{"formula": "BH_ads on ruthenium (101̄1)", "xc": "r2SCAN+rVV10//rev-vdW-DF2", "remark": "the same calculation in rev-vdW-DF2 missed its lab check", "formation energy relative to BH₃(g) and H₂(g) [eV]": -2.63}
{"formula": "clean surface of InGaZnO₄ in the amorphous phase", "case": "C atom (in CH3Al; bonded to 3 H and Al) of the adsorbed product of the step AlMe2* → AlMe* + Me* (earlier: AlMe3 monomer dissociates at its bond to Me), coverage 0.86 per nm²", "xc": "r2SCAN on r2SCAN+rVV10 geometries", "remark": "one small patch, and a learned potential made the glass; the product may have lower forms", "ground-state Bader charge of C [e]": -0.79, "Q_Bader of C (final state, incl. core-hole charge) [e]": -1.42, "Bader electron gain ΔN of the adsorbate in response to core ionization (overestimates the transferred charge)": 0.16}
{"formula": "short-circuited thin-film capacitor of (001)-oriented P4mm BaTiO₃ contacted by the SrO planes of two SrRuO₃(001) electrodes", "case": "17 cation planes thick, ending in TiO2, cubic perovskite SrRuO3 strained to fit the film, abrupt single-domain model, with Al in place of all the outermost cations at its top interface, polarized toward the top interface, reached by spontaneous reversal from the opposite polarity", "xc": "LDA on r2SCAN+rVV10 geometries", "remark": "not checked against measurements; sensitive to spin", "out-of-plane electric field in the film (negative when opposite to the polarization) [MV/cm]": -0.2}
{"formula": "iridium", "sg": "Fm3̄m, #225", "case": "Si randomly substituted for Ir, 5.8 per 100 lattice sites", "xc": "GGA-PBEsol", "mass per unit volume [g/cm^3]": 21.7, "ΔV/V0 vs. the defect-free crystal with equal site count (uncertainty ≥ 0.5 percentage points) [%]": -0.6}
{"formula": "pair of neutral Nb and Te atoms in vacuum", "case": "lowest electronic state found, relative to the separate atoms", "xc": "scalar-relativistic PBE0", "remark": "not checked against measurements", "energy relative to the separated atoms at R = 2.4 Å [eV]": -3.678}
{"formula": "wurtzite-type AlN with scandium substituted on 41.7% of the cation sites", "case": "(0001) film at -1% biaxial strain, one quasi-random Al28Sc20N48 cell", "xc": "LDA", "remark": "not checked against measurements", "a [Å]": 3.269, "unit-cell parameter c [Å]": 4.939}
{"formula": "reaction SiBr₃(g) + e⁻ → SiBr₂⁺(g) + Br⁻(g) + e⁻", "xc": "ωB97M-V//ωB97X-D3(BJ)", "remark": "not checked against measurements", "thermodynamic threshold energy at 0 K [eV]": 8.04}
{"formula": "intra-sublayer Se divacancy in free-standing 1T-phase monolayer PtSe₂", "xc": "HSE06", "remark": "such sites, shapes and spins missed their lab check", "net spin magnetic moment (q = +2) [μB]": 0.0, "net spin magnetic moment (q = +1) [μB]": 1, "net spin magnetic moment (q = 0) [μB]": 0.0, "net spin magnetic moment (q = -1) [μB]": 1}
{"formula": "clean Si(001)-2×1, calculated in a cell of four dimers", "case": "reaction PH3(g) → PH2* + H* (dissociative adsorption) at the two atoms of one dimer (bare Si and bare Si), 1.18 nm² cell", "xc": "RPBE//r2SCAN+rVV10", "remark": "not checked against measurements", "adsorption energy prior to reaction, negative for binding [eV]": -0.70, "reaction energy from separated reactants to product [eV]": -1.75}
{"formula": "OH- and NH-terminated β-Si₃N₄(0001) (6.0 OH/nm², 6.0 NH/nm²)", "case": "tricarbonyl(1,3-cyclohexadiene)ruthenium adsorbed, 1.50 nm² cell", "xc": "transition-state theory on rev-vdW-DF2//r2SCAN+rVV10", "remark": "not checked against measurements; the slab has a lower form", "decadic logarithm of the molecular desorption rate constant in s⁻¹ at 150 °C": 12.9}
{"formula": "a-In-Ga-O (cation ratio In:Ga = 1:2)", "case": "In atom (bonded to 6 O; 3.93 Å from the defect) at an O vacancy (charge 0; the missing O was bonded to 1 In and 2 Ga; nearest metals Ga at 1.6 Å, Ga at 1.7 Å, In at 2.2 Å, In at 3.3 Å and Ga at 3.5 Å)", "xc": "r²SCAN", "remark": "such values missed their lab check, which had only other elements; a learned potential made the glass", "quadrupole coupling constant C_Q of ¹¹⁵In [MHz]": -181, "quadrupole asymmetry parameter η": 0.86}
{"formula": "amorphous SiO₂ with a methylated surface, used as a model of SiOCH, having 2.8 Si-CH₃ and 1.4 OH per square nanometer", "case": "reaction O-H* + Ru(EtCp)2 → O-Ru(EtCp)* + EtCpH (Ru(EtCp)2 = bis(ethylcyclopentadienyl)ruthenium) at a full inhibitor layer of benzoic acid (bound by PhCOOH + OH* → C7H5O2* + H2O; 0.7 per nm²), 1.45 nm² cell", "xc": "r2SCAN+rVV10", "remark": "an unconfirmed saddle; one patch of a glass that a learned potential made; the slab may have a lower form", "q_Bader of the reacting O atom at the transition state [e]": -1.45, "q_Bader of the reacting H atom at the transition state [e]": 0.42, "q_Bader of the reacting Ru atom at the transition state [e]": 0.81, "q_Bader of the reacting C atom at the transition state [e]": -0.18}
{"formula": "In-Ga-Zn oxide (amorphous, 2:2:1 metal atomic ratio)", "case": "O atom (bonded to 2 In, 1 Ga and 1 Zn at 1.94 to 2.22 Å), defect-free, quenched sample 8", "xc": "r²SCAN", "remark": "such values missed their lab check; a learned potential made the glass", "C_Q(¹⁷O) [MHz]": 1.29, "quadrupole asymmetry parameter η": 0.78}
{"formula": "monoclinic HfO₂, space group P21/c, with Sc on 9.38% and P on 9.38% of cation sites", "case": "stress-free, one quasi-random Hf26Sc3P3O64 cell", "xc": "HSE06", "remark": "not checked against measurements", "shortest axis of the pseudocubic unit cell [Å]": 5.121, "intermediate pseudocubic lattice constant [Å]": 5.130, "maximum pseudocubic lattice parameter [Å]": 5.339}
{"formula": "amorphous In-Ga-Zn oxide (In:Ga:Zn = 5:1:3)", "case": "O atom (bonded to 2 In and 2 Zn; 3.87 Å from the defect) at interstitial H (charge -1; as H on metal; nearest metals In at 1.9 Å, In at 1.9 Å, In at 2.5 Å, In at 2.8 Å and Zn at 3.3 Å)", "xc": "r²SCAN", "remark": "not checked against measurements; a learned potential made the glass; usually not the lowest form at this charge; without the cell's charged background, about 0.2 eV higher per unit of positive charge; with the core hole its sign may differ", "initial-state contribution to the O 1s binding energy shift from the average over O atoms in the defect-free film [eV]": -0.35, "initial-state O 1s core-level binding energy shift relative to the same atom in the defect-free structure [eV]": -0.17}
{"formula": "P-doped wurtzite AlN (4.17% anion substitution)", "case": "stress-free, Al48P2N46 cell", "xc": "r2SCAN+rVV10", "Q_Bader(Al), mean [e]": 2.49, "Q_Bader(N), mean [e]": -2.50, "Q_Bader(P), mean [e]": -2.38}
{"formula": "polar orthorhombic HfO₂ (space group 29) with cation-site Yb at 6.25% and compensating O vacancies on 1.56% of the O sublattice", "case": "stress-free, one quasi-random Hf30Yb2O63 cell", "xc": "r2SCAN+rVV10", "remark": "not checked against measurements", "a [Å]": 5.240, "b lattice parameter [Å]": 5.030, "unit-cell parameter c [Å]": 5.069}
{"formula": "Bi + Bi system (two neutral atoms in free space)", "case": "lowest electronic state found, spin-unrestricted", "xc": "scalar-relativistic r2SCAN", "remark": "spin-contaminated, so the true ground state's may differ", "number of unpaired electrons (nα − nβ) at r = 0.7 Å": 0.00, "number of unpaired electrons (nα − nβ) at r = 0.9 Å": 0.00, "number of unpaired electrons (nα − nβ) at r = 2.6 Å": 0.00}
{"formula": "a fault with a vector of about [0.44 -0.38 0.5], which began as the Ni-rich antiphase boundary on (2 1 0) with displacement vector 1/2[1 -1 1] in CsCl-type NiAl", "xc": "r²SCAN", "remark": "it slid to another displacement vector as it relaxed", "excess volume per area (against the perfect crystal with as many atoms) [Å]": -0.08, "minimum Al-Al internuclear distance [Å]": 2.68, "min. Al-Ni interatomic distance, d_min [Å]": 2.38, "minimum Ni-Ni internuclear distance [Å]": 2.48}
{"formula": "Ni(tmeda)Cl2 adsorbed on Ni(111)", "case": "tmeda: tetramethylethylenediamine", "xc": "rev-vdW-DF2", "remark": "this method missed its lab check; some starts fell apart, so it may be short-lived", "E_ads (negative if bound) [eV]": -2.21, "formation energy relative to Ni(s), CH₄(g), NH₃(g), HCl(g) and H₂(g) [eV]": 2.89}
{"formula": "gas-phase reaction NbCl₅(OH₂)⁻ → NbCl₄(OH₂)⁻ + Cl", "xc": "ωB97M-V//ωB97X-D3(BJ)", "remark": "not checked against measurements", "energy of dissociation at 0 K [eV]": 3.47}
{"formula": "Ru(CO)₅* dissociation to Ru(CO)₄* + CO* on RuAl(100)-Al", "xc": "rev-vdW-DF2", "Ru-C separation at the saddle point for the dissociating bond [Å]": 2.49, "absolute value of the transition-state imaginary frequency, frozen slab [cm-1]": 97, "net atomic Bader charges summed over the adsorbate in the transition state [e]": -2.17, "ZPE(TS) − ZPE(reactant state) [eV]": -0.03}
{"formula": "model native oxide of Mo: a-MoO₃, 4.1 OH nm⁻²", "case": "inhibitor layer of acetic acid (bound by AcOH + OH* → C2H3O2* + H2O), 1.46 nm² cell", "xc": "ωB97M-V//r2SCAN+rVV10", "remark": "r2SCAN+rVV10 missed its lab check on layers' densities and losses; one patch of a glass that a learned potential made; the full layer is unfavourable at 200 °C and 100 Pa", "incremental reaction energy per molecule from 3.4 to 4.1 molecules per nm² [eV]": 0.47}
{"formula": "gaseous CH3C(CH2)OH", "case": "10 Pa in 100 Pa of N2", "xc": "unimolecular rate theory on ωB97M-V//PBE0-D3(BJ)", "remark": "this method missed its lab check on main-group rates; faster routes may be missing", "log10 of the upper limit to the total single-step unimolecular decomposition rate in s⁻¹ at 100 °C": -31.8, "log10 of the upper limit to the total single-step unimolecular decomposition rate in s⁻¹ at 200 °C": -21.7, "log10 of the upper limit to the total single-step unimolecular decomposition rate in s⁻¹ at 300 °C": -15.0, "log10 of the upper limit to the total single-step unimolecular decomposition rate in s⁻¹ at 400 °C": -10.2, "temperature giving an upper bound of 0.01 s⁻¹ on the total first-order rate constant for one-step unimolecular decomposition [°C]": 690}
{"formula": "monoclinic zirconium oxide", "case": "defect pair of an O monovacancy and O-site N (V_O–N_O), charge 0, spin 1/2, on the O site with 4 Zr at a mean 2.21 Å and the O site with 3 Zr at a mean 2.09 Å, about C1 symmetry, nucleus: O with 4 Zr at 2.17 to 2.29 Å, 6.12 Å from the atom with the most spin", "xc": "DD-PBE0 on HSE06 geometries", "isotropic hyperfine interaction with the oxygen-17 nucleus [MHz]": -9.04, "¹⁷O dipolar hyperfine coupling T (A∥ = a_iso + 2T) [MHz]": -1.00, "CQ(¹⁷O) [MHz]": -0.89, "net spin within the atom's Voronoi cell [electrons]": 0.008}
{"formula": "polar orthorhombic (Pca21) ZrO2 with Gd on 3.12% of the cation sites and Ta on 3.12% of the cation sites", "case": "stress-free, one quasi-random Zr30GdTaO64 cell, uniform polarization reversal through the tetragonal structure", "xc": "r²SCAN", "remark": "the same calculation in r2SCAN+rVV10 missed its lab check; real films switch at far lower fields", "intrinsic Ec from the steepest slope of the path (forward) [MV/cm]": 9.7, "intrinsic coercive field from the maximum slope of the switching path, backward [MV/cm]": 9.6}
{"formula": "titanium tin carbide MAX phase", "case": "r2SCAN structure", "xc": "r²SCAN", "average Fermi velocity [×10⁵ m/s]": 5.73}
{"formula": "In-Ga-Zn oxide (amorphous, 5:1:6 metal atomic ratio)", "case": "O atom (bonded to 2 In and 2 Zn; 3.08 Å from the defect) at interstitial H (charge +1; as a hydroxyl; nearest metals Zn at 2.4 Å, Zn at 2.6 Å, In at 2.7 Å, In at 2.9 Å and Zn at 3.0 Å)", "xc": "r²SCAN", "remark": "not checked against measurements; a learned potential made the glass; without the cell's charged background, about 0.2 eV higher per unit of positive charge; with the core hole its sign may differ", "initial-state contribution to the O 1s binding energy shift from the average over O atoms in the defect-free film [eV]": 0.00, "initial-state O 1s core-level binding energy shift relative to the same atom in the defect-free structure [eV]": 0.09}
{"formula": "one Co atom on a free-standing octahedral (1T) TiS₂ monolayer missing one S atom from the upper face and a nearest S atom from the lower face", "case": "at the transition state for passing through", "xc": "r2SCAN+rVV10", "remark": "the spin state depends on the k-mesh", "μ_Co (Hirshfeld) [μB]": 1.88, "net spin moment [μB]": 2}
{"formula": "gas-phase dissociation GaCl2(OiPr) → GaCl(OiPr) + Cl", "xc": "r2SCAN-D4//ωB97X-D3(BJ)", "remark": "not checked against measurements", "BDE(0 K) [eV]": 4.14}
{"formula": "wurtzite-type ZnO with calcium substituted on 4.17% of the cation sites", "case": "stress-free, one quasi-random Zn46Ca2O48 cell", "xc": "LDA", "remark": "the same calculation in r2SCAN+rVV10 missed its lab check", "in-plane optical dielectric constant (perpendicular to c)": 4.87, "electronic dielectric constant along [0001]": 4.94}
{"formula": "Al at the Σ5 (310)[001] symmetric tilt grain boundary in fcc Cu", "case": "1.24 solute atoms per nm²", "xc": "GGA-PBEsol", "remark": "the same calculation in r2SCAN missed its lab check", "solute segregation energy from its most stable site in bulk Cu to the most favourable segregation site (negative for exothermic segregation) [eV]": -0.25}